According to DFT (LDA), KPb<sub>2</sub>C<sub>2</sub>O<sub>6</sub>F (space group P6<sub>3</sub>/mmc, No. 194) has a conduction-band effective mass of 0.52 m_e.